{"compound": "In2Al2PSb3", "space_group": "P-4m2", "method": "LDA", "calculated maximum gap around the Fermi energy [eV]": 0.303, "calculated HOMO-LUMO gap [eV]": 0.303}
{"compound": "SnGeTe3", "space_group": "P-31m", "system": "free-standing 2D crystal, 3L", "method": "HISS", "electronic DOS in a window of about ±0.2 eV centered on the Fermi energy [states/eV per atom]": 0.282}
{"compound": "CoAl7", "space_group": "P2/m", "system": "Ge substituting for Al (site 2 of 5), 3.57% Ge", "method": "r²SCAN", "electronic DOS in a window of about ±0.4 eV centered on the Fermi energy [states/eV per atom]": 0.418}
{"compound": "PtPdNi2", "space_group": "R-3m", "system": "(11-20) surface, thickness t = 4.0 Å", "method": "r²SCAN", "electronic DOS in a window of about ±0.2 eV centered on the Fermi energy [states/eV per atom]": 0.995, "spin polarization near E_F [%]": -65.49, "largest atomic spin magnetic moment [μ_B]": 1.026}
{"compound": "Sn3GeSSe7", "space_group": "P3m1", "system": "S_Sn⁰ defect (site 3 of 3), supercell size: 48 atoms, reference: pure elements", "method": "SCAN+rVV10", "remark": "doubtful: it includes the strain energy of another functional's geometry", "formation energy [eV]": 2.3}
{"compound": "TaNb2Co9", "space_group": "R-3m", "system": "(0001) surface, thickness t = 12.3 Å", "method": "GGA-PBEsol", "work function φ [eV]": 4.9}
{"compound": "Ba2SrMg", "space_group": "P4/mmm", "system": "(110) surface, thickness t = 12.2 Å", "method": "HSE", "remark": "doubtful: it includes the strain energy of another functional's geometry", "γ_surf [J m⁻²]": 0.4}
{"compound": "BiVO4 (BVO)", "space_group": "Pbcn", "system": "(010) surface, thickness t = 17.8 Å", "method": "HISS", "EA [eV]": 4.4}
{"compound": "Ru2CuAl3", "space_group": "Cmmm", "system": "(010) surface, thickness t = 18.7 Å", "method": "HSE", "electronic DOS in a window of about ±0.2 eV centered on the Fermi energy [states/eV per atom]": 0.252}
{"compound": "NbAu2Ag", "space_group": "P4/mmm", "system": "(110) surface, 6.1 Å film", "method": "rMS-RPBEl", "calculated band-gap energy [eV]": 0.0}
{"compound": "SrB4O7", "space_group": "Pmn2_1", "system": "zinc substitutional on boron (site 2 of 2), 1 of 16 replaced", "method": "r²SCAN", "remark": "doubtful: the cell isn't fully relaxed", "substitution energy E_sub [eV]": 5.8}
{"compound": "NaCaCoH6", "space_group": "F-43m", "system": "Vac_Na⁰ defect, supercell size: 36 atoms, reference: pure elements", "method": "HSE", "remark": "doubtful: it includes the strain energy of another functional's geometry", "formation energy [eV]": 4.5}
{"compound": "Ga2Al3N5", "space_group": "I4/mmm", "system": "(110) surface, 8.2 Å film", "method": "GGA-PBEsol", "EA [eV]": 3.0}
{"compound": "La6IrCoPt2", "space_group": "R3", "system": "Pt_i⁰ defect, 30-site supercell", "method": "SG4", "electronic DOS in a window of about ±0.4 eV centered on the Fermi energy [states/eV per atom]": 0.757}
{"compound": "ZrSe2 (zirconium diselenide)", "space_group": "Pca2_1", "system": "S_Se defect (4-fold site), substituted fraction x = 1/16", "method": "r²SCAN", "cell parameter a [Å]": 6.712, "lattice constant b [Å]": 6.403, "lattice constant c [Å]": 6.460, "average distance from the dopant site to its 4 nearest neighbors [Å]": 2.723, "volume change per atom [%]": -1.001}
{"compound": "TiHf2NbC4", "space_group": "R3m", "system": "Vac_C⁰ defect (next to 6 Hf), 32-site supercell", "method": "r²SCAN", "average outward displacement of the defect's nearest neighbors [Å]": 0.071, "greatest distance moved by any host atom [Å]": 0.080}
{"compound": "InCrO2", "space_group": "R-3m", "system": "(11-20) surface, thickness t = 7.5 Å", "method": "LDA", "work function φ [eV]": 4.0}
{"compound": "CaIn3Bi2", "space_group": "C2/c", "method": "GGA-PBEsol", "remark": "without LO-TO splitting", "highest-frequency Γ mode without LO–TO splitting [cm^-1]": 173}
{"compound": "GeAs2 (germanium diarsenide)", "space_group": "Pbam", "system": "free-standing 2D crystal, 1 monolayer", "method": "r2SCAN+D3(BJ)-ATM", "effective mass of electrons [m_e]": 0.22}
{"compound": "Ir3Co4", "space_group": "P-1", "method": "GGA-PBEsol", "electronic DOS in a window of about ±0.4 eV centered on the Fermi energy [states/eV per atom]": 1.368, "spin polarization near E_F [%]": -6.09, "Hill-averaged shear modulus G_H [GPa]": 176.8, "polycrystalline Young's modulus (Hill) [GPa]": 442.3, "largest atomic spin magnetic moment [μ_B]": 1.443, "ν_VRH": 0.251}
{"compound": "Ag3In", "space_group": "P6_3/mmc", "system": "(10-10) surface, thickness t = 10.2 Å", "method": "HSE", "work function φ [eV]": 4.2}
{"compound": "VRh4Pt4", "space_group": "I4/mmm", "method": "PET-OMat-S (machine-learned potential)", "Hill-averaged shear modulus G_H [GPa]": 122.2, "polycrystalline Young's modulus (Hill) [GPa]": 314.5, "elastic modulus C11 [GPa]": 413.8, "elastic modulus C12 [GPa]": 130.8, "elastic modulus C13 [GPa]": 188.7, "elastic modulus C33 [GPa]": 367.0}
{"compound": "Ca2Mg5Y", "space_group": "I4/mmm", "system": "(100) surface, thickness t = 13.3 Å", "method": "r²SCAN", "work function φ [eV]": 3.3}
{"compound": "Ni3Co", "space_group": "P6_3/mmc", "lab value": "Co0.25Ni0.75 (alloy, fcc, Fm-3m): saturation moment per atom = 0.876 μB (298 K)", "method": "LDA", "magnetic moment per atom [Bohr magnetons per atom]": 0.9}
{"compound": "InAlSbAs", "space_group": "P3m1", "system": "(11-20) surface, thickness t = 8.6 Å", "method": "N12", "ionization potential (IP) [eV]": 4.8}
{"compound": "YZn2Ga", "system": "film with its surfaces parallel to the (10-10) planes, slab thickness of about 7 Å, indexed in the ordered cell, Y atoms nearest the surface replaced with Gd", "method": "PBEsol+U+SOC", "electronic DOS in a window of about ±0.2 eV centered on the Fermi energy [states/eV per atom]": 0.509, "largest atomic spin magnetic moment [μ_B]": 6.968, "max. abs. orbital moment on a single atom [μ_B]": 0.006}
{"compound": "TaIr2", "space_group": "I41/amd", "system": "(101) surface, 7.7 Å film", "method": "HSE", "work function φ [eV]": 4.5}
{"compound": "M'-yttrium tantalate", "space_group": "P2/c", "system": "Nb_Y defect, substituted fraction x = 1/4", "method": "GGA-PBEsol", "substitution energy E_sub [eV]": 5.5}
{"compound": "In2GeSiO7", "space_group": "Cm", "method": "DD-r2SCANH", "calculated maximum gap around the Fermi energy [eV]": 5.808, "calculated HOMO-LUMO gap [eV]": 5.808}
{"compound": "Na2PdSe2", "space_group": "Cmc2_1", "system": "(100) surface, thickness t = 3.7 Å", "method": "LDA", "EA [eV]": 3.1}
{"compound": "CaCdI4", "space_group": "C2/m", "method": "r2SCAN+D3(BJ)", "E_form [eV atom⁻¹]": -1.5}
{"compound": "HfNb2WC3", "space_group": "R3m", "system": "Mo_Nb defect (3-fold site), substituted fraction x = 1/14", "method": "rev-vdW-DF2", "electronic DOS in a window of about ±0.4 eV centered on the Fermi energy [states/eV per atom]": 0.344}